According to r2SCAN+rVV10, Co2MnGe(100) on PbClF(001) has a shortest distance across of 2.44 Å and an interface dipole of -0.440 eV.
At the r2SCAN+rVV10 level, InAs(110) on cubic C(110), coincidence cell 2 shows a shortest distance across of 2.00 Å.
At the r2SCAN+rVV10 level, P4/nmm BaZrN2(001) on Fd-3m ZnAl2O4(100) shows a shortest distance across of 1.87 Å and an interface dipole of -3.65 eV.
According to r2SCAN+rVV10, SmSF(001) on Ge(100) has a shortest distance across of 2.54 Å and an interface dipole of -0.217 eV.
At the r2SCAN+rVV10 level, Fm-3m Cs2PbCl6(100) on F-43m BP(100) shows a shortest distance across of 2.11 Å.
At the r2SCAN+rVV10 level, Pm-3m VTc(100) on Cmc21 Al4CO4(010) shows a shortest distance across of 1.92 Å and an interface dipole of -0.886 eV.
At the r2SCAN+rVV10 level, Au(111) on CaAl4O7(11-1) shows a shortest distance across of 2.18 Å.
According to r2SCAN+rVV10, TaAs2(100) on ZnGeP2(110) has a shortest distance across of 2.39 Å and an interface dipole of 0.244 eV.
At the r2SCAN+rVV10 level, Ti(0001) on Ba2CaWO6(101) shows a shortest distance across of 1.95 Å and an interface dipole of 4.59 eV.
According to r2SCAN+rVV10, Pmmn Ag3Sn(100) on R-3m Sr2NI(11-20) has a shortest distance across of 2.09 Å and an interface dipole of 2.08 eV.
According to r2SCAN+rVV10, Sb(0001) on CaGeN2(110) has a shortest distance across of 2.04 Å and an interface dipole of 1.21 eV.
According to r2SCAN+rVV10, LaGa2(10-12) on AgAlSe2(101) has a shortest distance across of 2.48 Å and an interface dipole of -1.68 eV.
According to r2SCAN+rVV10, Bi3Se4(0001) on GeSe(001) has a shortest distance across of 2.73 Å and an interface dipole of 0.336 eV.
At the r2SCAN+rVV10 level, BPO4(100) on BiPO4(10-10) shows a shortest distance across of 1.44 Å.
According to r2SCAN+rVV10, Au(110) on As2S3(010) has a shortest distance across of 2.54 Å and an interface dipole of 0.145 eV.
According to r2SCAN+rVV10, Im-3m Nb(110) on Pnma TaVO5(100) has a shortest distance across of 2.05 Å and an interface dipole of -1.39 eV.